Task: estimate the detailed balance with unit sticking on optB88-vdW//rev-vdW-DF2 result for the Al(CH₃CH(CH₂)CH₃)2Cl adsorbate on the (110) face of RhAl terminated by aluminum and rhodium (remark: the same calculation in rev-vdW-DF2 missed its lab check on binding energies; an adsorbate has partly split).
Answer: log10 of the desorption rate constant in s⁻¹ at 200 °C -4.3, log10 of the desorption rate constant in s⁻¹ at 300 °C -0.3 and log10 of the desorption rate constant in s⁻¹ at 400 °C 2.5

Q: What does DFT (r2SCAN) give for an O atom (bonded to 2 In, 1 Ga and 1 Zn; 3.89 Å from the defect) at interstitial H (charge -1; as H on metal; nearest metals Ga at 1.6 Å, In at 2.0 Å, Ga at 2.9 Å, Ga at 3.1 Å and Ga at 3.1 Å) in low-density amorphous InGaZnO₄ (5.24 g/cm³) (remark: not checked against measurements; a learned potential made the glass; usually not the lowest form at this charge; without the cell's charged background, about 0.2 eV higher per unit of positive charge; with the core hole its sign may differ)?
A: The initial-state ΔBE(O 1s) vs. the O mean in the defect-free film is -0.16 eV and the ΔEB(O 1s, initial state) with respect to the same site in the defect-free cell is -0.18 eV.